First-principles data

Task: estimate the r2SCAN with spin–orbit coupling result for conduction electrons in CaTiO3 [Imma].
Answer: absolute Seebeck coefficient S(T = 600 K) at doping level N = 1e+18 cm⁻³ -703 uV/K, absolute Seebeck coefficient S(T = 600 K) at doping level N = 1e+19 cm⁻³ -505 uV/K, absolute Seebeck coefficient S(T = 600 K) at doping level N = 1e+20 cm⁻³ -313 uV/K and absolute Seebeck coefficient S(T = 600 K) at doping level N = 1e+21 cm⁻³ -148 uV/K

Task: estimate the r2SCAN meta-GGA result for α-SrSiO3 [C2/c] (at T = 300 K).
Answer: a-axis lattice thermal conductivity 2.6 W/mK, lattice thermal conductivity along [010] 2.6 W/mK and κ_lat (c axis) 3.4 W/mK

Q: What does r2SCAN meta-GGA give for LiMgAlF6 [P321] (at 600 K)?
A: The lattice thermal conductivity κ_L of an individual 100 nm crystallite along the a axis is 3.0 W/mK, the phonon thermal conductivity in the b direction inside one 100 nm grain is 3.0 W/mK and the single-grain lattice thermal conductivity κ_l (c axis, 100 nm grain) is 2.8 W/mK.

Task: estimate the r2SCAN meta-GGA result for ordered Sn0.875Ge0.125O2 [Immm].
Answer: root-mean-square displacement of Sn along one axis at 298 K 0.054 Å, root-mean-square displacement of Ge along one axis at 298 K 0.057 Å and root-mean-square displacement of O along one axis at 298 K 0.073 Å

Q: What does r2SCAN+rVV10 give for ordered Sc2Te2.5Se0.5 [C2/m]?
A: The vibrational Helmholtz energy A_vib at 50 K is 24 meV atom⁻¹, the vibrational Helmholtz energy A_vib at 100 K is 19 meV atom⁻¹, the vibrational Helmholtz energy A_vib at 200 K is -5 meV atom⁻¹, the vibrational Helmholtz energy A_vib at 298 K is -41 meV atom⁻¹, the vibrational Helmholtz energy A_vib at 600 K is -192 meV atom⁻¹ and the vibrational Helmholtz energy A_vib at 1000 K is -454 meV atom⁻¹.

Task: estimate the r2SCAN+rVV10 result for AgGaTeSe [Cc].
Answer: root-mean-square displacement of Ag along one axis at 298 K 0.181 Å, root-mean-square displacement of Ga along one axis at 298 K 0.123 Å, root-mean-square displacement of Te along one axis at 298 K 0.130 Å and root-mean-square displacement of Se along one axis at 298 K 0.128 Å

Q: What does r2SCAN meta-GGA give for Nb4AlC3 [P63/mmc]?
A: The transition temperature T_c calculated with μ* set to 0.10 is 0.86 K and the transition temperature T_c calculated with μ* set to 0.16 is 0.00 K.

Task: estimate the r2SCAN meta-GGA result for PdIn [Pm-3m].
Answer: free-carrier plasma frequency 8.0 eV, rms electron speed at E_F 1.18 ×10⁶ m/s, N(E_F) for both spins 0.31 per eV per atom, electron–phonon mass-enhancement parameter λ 0.49, λ_tr 0.61 and phonon energy at which the cumulative transport electron-phonon coupling reaches half its total 7.8 meV